Within PET-OMat-S (machine-learned potential), the (001) surface of Mg2Y6C (space group C2/m) (5.7 Å film) is found to have a surface energy σ of 0.73 J/m2.
Within DFT-r2SCAN, a marcasite FeS$_{2}$(100) slab (thickness t = 4.4 Å) is found to have a surface energy σ of 2.06 J/m2.